| formula | symmetry | system | functional | remark | result |
|---|---|---|---|---|---|
| Al2O3 on GaN(0001) | - | O atom (bonded to 3 Al at 1.85 to 1.89 Å; 2.8 Å from the defect's centre; 3.5 Å into the amorphous Al2O3 from the interface at the N face (000-1) of GaN) at interstitial H (charge +1; 5.3 Å into the amorphous Al2O3 from the interface at the N face (000-1) of GaN) in a stack | PBEsol ΔSCF on HSE06 geometries | atoms' shifts narrowly missed their lab check; one small model of the interface; the glass has partly ordered; includes a wider rearrangement of the stack | core-level O 1s binding-energy shift (relative to the same atom without the defect) 0.34 eV; initial-state part of the O 1s shift (relative to the same atom without the defect) 0.45 eV; final-state (screening) part of the O 1s shift (relative to the same atom without the defect) -0.11 eV |
| α-Al2O3(0001) bearing 15.3 bridging OH per nm² (hydroxylated) | - | reaction O-H* + TiCp(NMe2)3 → O-Ti(C5H5)(NMe2)2* + HNMe2 (first ligand exchange), in-plane supercell area of 1.37 nm² | r2SCAN+rVV10 | - | highest occupied level of the slab (before the step, relative to vacuum) -5.57 eV; lowest unoccupied level of the slab (before the step, relative to vacuum) -0.60 eV; change in the cell's outward dipole (at the transition state, from the surface before the step) -0.27 e Å; Hirshfeld charge of the reacting H atom (at the transition state) 0.07 e |
| hydroxylated m-HfO2(-111) with 2.3 terminal and 2.3 bridging OH per nm² | - | reaction O-H* + O-SiH2(NEt2)* → (O)2SiH2* + HNEt2 (later ligand exchange; following O-H* + SiH2(NEt2)2 → O-SiH2(NEt2)* + HNEt2; the grafted Si is bonded to one O of the surface), in-plane supercell area of 1.31 nm² | transition-state theory on rev-vdW-DF2//r2SCAN+rVV10 | r2SCAN+rVV10 missed its lab check on barriers; other bonds change too; the products lie above the transition state | log10 of the rate constant of crossing the barrier in s⁻¹ (100 °C) 5.1; log10 of the rate constant of crossing the barrier in s⁻¹ (200 °C) 6.8; log10 of the rate constant of crossing the barrier in s⁻¹ (300 °C) 7.8; log10 of the rate constant of crossing the barrier in s⁻¹ (400 °C) 8.6 |
| non-crystalline In–Ga–Zn oxide with [In]:[Ga]:[Zn] = 1:2:1 | - | O atom (neighbours Ga at 1.93 Å (which has 4 O), Ga at 1.93 Å (4 O), Zn at 1.99 Å (4 O), Zn at 2.20 Å (4 O); 2.36 Å from the defect) at an O vacancy (charge +2; the missing O was bonded to 1 In, 2 Ga and 1 Zn; nearest metals In at 2.2 Å, Ga at 2.3 Å, Ga at 2.3 Å, Zn at 2.4 Å and Ga at 3.2 Å) | LAK on r2SCAN geometries | such values missed their lab check; a learned potential made the glass; includes a lasting rearrangement of the glass; the sign means little, as η is near 1 | quadrupole coupling C_Q of ¹⁷O 1.94 MHz; field-gradient asymmetry η 0.97 |
| monolayer of In2Se2Te adopting the α-In2Se3 structure, layer sequence Te–In–Se–In–Se from top to bottom | - | polar start, lower cation fourfold and upper cation sixfold coordinated, relaxed | DFT (LDA) | not checked against measurements | lattice constant 4.090 Å |
| homogeneous gas reaction in which TiH2F2 and SiH4 swap ligands to yield TiH3F and SiH3F | - | - | CCSD(T)//ωB97X-D3(BJ) | not checked against measurements | reaction enthalpy at 298 K 109.5 kJ/mol |
| reaction Ru(cymene)(tmm)* → Ru(CH2C(CH)CH2)(cymene)* + H* on Ru(0001) precovered with 1.9 tmm per nm² | - | 1.59 nm² cell, cymene: p-cymene, tmm: trimethylenemethane | harmonic transition-state theory on rev-vdW-DF2 | this method missed its lab check on clean surfaces' barriers; the barrier may be too low, as DFT didn't follow the whole path; may be too fast, as any rise to the separated fragments isn't counted | log10 of the forward rate constant in s⁻¹ (200 °C) 10.0; log10 of the forward rate constant in s⁻¹ (300 °C) 10.3; log10 of the forward rate constant in s⁻¹ (400 °C) 10.5 |
| zinc-blende SiGe | F-43m | B on Si's site next to a vacancy of Si, an ordered alloy, net spin 0 μB at charge +1 and 1 μB at charge 0 | DFT-HSE06 | the same atoms are lower as another defect | mass-weighted displacement ΔQ between the charge states (+1/0) 3.73 amu^½ Å; largest displacement of an atom between the charge states (+1/0) 0.25 Å |
| Si–Si bond rupture in aqueous medium with HF2⁻ as the etching species (silicon represented by the cluster SiH2(SiH3)–SiH3) | - | microsolvated by 2 extra waters, 1 mol/L etchant, associative route | ωB97M-V/SMD//B3LYP-D4 | this method missed its lab check | Gibbs energy barrier at 25 °C (largest rise from the reactants or any minimum reached first) 96.0 kJ/mol; log10 of the Eyring rate per bond in s⁻¹ (25 °C, 1 mol/L of etchant) -4.0; log10 of the second-order Eyring rate constant per bond in L mol⁻¹ s⁻¹ (25 °C, dilute limit) -4.0 |
| single-layer WSe2 with an amorphous HfO2 overlayer | - | interstitial H (charge -1; 6.6 Å into the amorphous HfO2 from the interface; nearest its centre are H at 0.0 Å, Hf at 1.9 Å and Hf at 2.0 Å) in a stack | PBEsol on HSE06+D3(BJ) geometries | atoms' shifts narrowly missed their lab check; one small model of the interface; includes a wider rearrangement of the stack | initial-state O 1s binding-energy shift caused by the defect (one atom 3.7 Å from the defect's centre) -0.02 eV; initial-state O 1s binding-energy shift caused by the defect (one atom 3.8 Å from the defect's centre) -0.10 eV |
| reaction Ni(Me-amd)2(g) + 3/5 Si2H6(g) → Ni(s) + 6/5 [CH3][N]1[SiH]2[N]([CH3])[C]12[CH3](g) + 4/5 C2H6(g) + 8/5 CH2NH(g) | - | Me-amd: N,N'-dimethylacetamidinate | ωB97M(2) with measured sublimation enthalpies | the same calculation in ωB97M-V missed its lab check | reaction enthalpy at 298 K 1.01 eV |
| vanadium silicide (VSi2) | P6_222, hexagonal | freestanding 2.32-nm-thick (0001)-oriented thin film, number of atomic layers: 11, T: 300 K, transport axis: [10-10] | RPBE on rescaled r2SCAN geometries | not checked against measurements | ballistic conductance per width 9.90 G₀/nm; ballistic conductance per cross-sectional area 0.327 ×10¹⁵ S/m²; ratio to the bulk's ballistic conductance per area 0.797; ratio to the bulk's conductivity (at the same constant relaxation time) 0.741; share of the ballistic conductance in the majority spin channel 48 % |